r²SCAN gives La2MnSi in Amm2, no. 38 a computed band gap of 0.00 eV.

HSE06 predicts that K2Cu(SeO3)2 in C2/m, no. 12 has a computed band gap of 4.04 eV.

HSE06 gives ZnInAlTe2Se2 in C2, no. 5 a computed band gap of 1.88 eV.

HSE06 gives C14H11N3O2 in P-1, no. 2 a computed band gap of 2.94 eV.

HSE06 gives YScCr2O6 in R3 a computed band gap of 4.61 eV.

HSE06 gives InAlTe2 in I-42d, no. 122 a computed band gap of 1.64 eV.

r²SCAN predicts that Sc4RhTe in Pnma has a computed band gap of 0.00 eV.

r2SCAN+U gives SrNi2F6 in P-31m, no. 162 a computed band gap of 5.24 eV.

r2SCAN+U+rVV10 predicts that CoVI6 in C2/m, no. 12 has a computed band gap of 0.00 eV.

HSE06 gives MgPdO3 in R3c, no. 161 a computed band gap of 2.14 eV.

HSE06 predicts that TlZn3GaO6 in R3m, no. 160 has a computed band gap of 2.03 eV.

HSE06 gives hexagonal tungsten bronze iron(III) fluoride a computed band gap of 5.03 eV.